Sr3Zr2Nb2O12 (No. 166) by PBE0 -> calculated band-gap energy 4.3 eV